{"compound": "hydrogen-passivated Si0.5Ge0.5(100)-2×1 surface with a single H bonded to every dimer atom", "system": "etch step (*Ge)2(*GeH)SiF + HF(g) + H2O(g) → (*Ge)(*GeH)SiF2 + *GeH + H2O(g) (HF breaking the Si-Ge back bond, with H2O as the proton's relay), Si center, neighbors before reaction F (1.61 Å), Ge (2.38 Å), Ge (2.39 Å) and Ge (2.45 Å), scission of the 2.39 Å bond, 1.22 nm² cell", "method": "HSE06-D3(BJ)//r2SCAN+rVV10", "remark": "r2SCAN+rVV10 missed its lab check on barriers; a higher saddle may lie on the way; one random arrangement of the alloy; the saddle covers only a later part of the step; the saddle covers only part of the step", "reverse activation barrier with respect to the adsorbed final state [eV]": 1.26}
{"compound": "the first transition state in the aqueous cleavage of the Si-N bond of Si(OH)2F-NHSiH3 (a cluster model of silicon nitride) by F⁻ with NH4⁺", "system": "3 further explicit waters, etchant at 1 mol/L, its parts already together, associative path; at this point: Si-F forms", "method": "ωB97M-V/SMD//B3LYP-D4", "WBI of the Si–N bond to the leaving group": 0.78, "IAO charge on the central Si atom [e]": 1.93, "net atomic charge of the leaving N from IAO population analysis [e]": -1.20, "Si-F Wiberg bond order (forming bond)": 0.13}